DFT results

## Rb₃Cm(PO₄)₂ in P3̄m1
r2SCAN results
nearest-neighbour bond length d(P–O): 1.51 Å
shortest Cm–O bond length: 2.33 Å
nearest-neighbour bond length d(Rb–O): 2.70 Å